First-principles data

At the HSE level, Mn substituting for Sn in La5Sn3O (P63/mcm) (1 in 12) shows a N(E) within ~0.4 eV of EF of 0.470 states/eV per atom, a net spin magnetisation per cell of 0.029 Bohr magnetons and a largest atomic spin magnetic moment of 4.278 Bohr magnetons.

At the GGA-PBEsol level, La8CoPd3 (R-3m) shows a N(E) within ~0.4 eV of EF of 1.173 states/eV per atom.

According to GGA-PBEsol, a neutral vacancy on the Ti sublattice (next to 3 C) in Ti3CAsN (P-3m1) (48-atom supercell) has a N(E) within ~0.4 eV of EF of 0.407 states/eV per atom.

At the r²SCAN level, a neutral vacancy on the Cu sublattice (next to 4 Cu, 4 Mo and 4 Pt) in Mo3Pt2Cu3 (P-4m2) (32-atom supercell) shows a N(E) within ~0.4 eV of EF of 0.629 states/eV per atom.

At the LDA level, a neutral vacancy on the Se sublattice (site 1 of 5) in ordered Sn0.6Ge0.4Se2 (P-3m1) (45-atom supercell) shows a N(E) within ~0.4 eV of EF of 0.406 states/eV per atom.

At the GGA-PBEsol level, substitutional Ga on the Fe site in Zr3FeN (Cmcm) (1 in every 6 substituted) shows a N(E) within ~0.4 eV of EF of 0.758 states/eV per atom.

At the r²SCAN level, a neutral Zn interstitial in LaZnSi (P63/mmc) (24-atom supercell) shows a N(E) within ~0.4 eV of EF of 0.407 states/eV per atom.

At the GGA-PBEsol level, substitutional Sn on the Ga site (5-fold site) in Sr3Mg3Ga8 (C2/m) (1 in every 16 substituted) shows a N(E) within ~0.4 eV of EF of 0.330 states/eV per atom.